{"formula": "Ca2N4NpSc", "sg": "P2/m, monoclinic", "xc": "r2SCAN", "Np-site μ_spin magnitude (incl. SOC) [μB]": 1.71, "total spin magnetic moment with spin-orbit coupling [μB per formula unit]": 1.91}
{"formula": "PtRh2V3", "sg": "Imma, orthorhombic", "xc": "r2SCAN", "total spin magnetic moment with spin-orbit coupling [μB per formula unit]": 0.34}
{"formula": "Ga2Y3", "sg": "P4/mbm, tetragonal", "xc": "r2SCAN", "n(Y 4d) per atom summed over filled states": 1.9, "Y 4d-band center vs. EF (occupied states) [eV]": -1.25, "n(Ga 4s) per atom summed over filled states": 1.1, "Ga 4s-band center vs. EF (occupied states) [eV]": -6.07, "n(Ga 4p) per atom summed over filled states": 2.5, "Ga 4p-band center vs. EF (occupied states) [eV]": -1.48}
{"formula": "Eu3(BO3)2", "sg": "C2/c", "xc": "r2SCAN", "electron mass 16° off the [10−1] direction [m_0]": 0.61, "electron effective mass along [010] [m_0]": 0.78, "electron mass 4° off the [101] direction [m_0]": 0.81}
{"formula": "AgAu3La4", "sg": "Pm, monoclinic", "xc": "r2SCAN", "elastic modulus c11 [GPa]": 89.2, "elastic modulus c12 [GPa]": 60.2, "elastic modulus c13 [GPa]": 59.3, "elastic modulus c22 [GPa]": 94.9, "elastic modulus c23 [GPa]": 49.8, "elastic modulus c33 [GPa]": 79.6}
{"formula": "Ba3N4Np", "sg": "Pmn21, orthorhombic", "xc": "r2SCAN", "average Bader volume per Ba atom [Å³]": 25.5, "average Bader volume per Np atom [Å³]": 18.5, "average Bader volume per N atom [Å³]": 17.5}
{"formula": "ClI2Y2", "sg": "C2/m, monoclinic", "xc": "r2SCAN+rVV10", "effective mass of holes in the b direction [m_0]": 7.2, "hole effective mass along a [m_0]": 9.5, "effective mass of holes along c* [m_0]": 30}
{"formula": "C19H15F3N2", "sg": "P-1, triclinic", "xc": "r2SCAN+rVV10", "average C Bader charge [e]": 0.14, "average H Bader charge [e]": 0.06, "average N Bader charge [e]": -0.77, "average F Bader charge [e]": -0.68}
{"formula": "MnPt9In2", "sg": "P4/mmm", "xc": "r2SCAN", "computed electronic band gap [eV]": 0.00}
{"formula": "Ag3La6N2", "sg": "I4/mmm, tetragonal", "xc": "r2SCAN", "R at λ = 450 nm [%]": 34, "R at λ = 550 nm [%]": 45, "R at λ = 633 nm [%]": 55, "R at λ = 650 nm [%]": 57}
{"formula": "C3Cr2In3Ti4", "sg": "C2/c, monoclinic", "xc": "r2SCAN", "average Bader volume per Ti atom [Å³]": 9.9, "average Bader volume per Cr atom [Å³]": 11.5, "average Bader volume per In atom [Å³]": 24.0, "average Bader volume per C atom [Å³]": 12.7}
{"formula": "LiLu2O4Rb", "sg": "Cmcm, orthorhombic", "xc": "r2SCAN", "c-axis hole effective mass [m_0]": 1.8, "hole effective mass along a [m_0]": 3.1}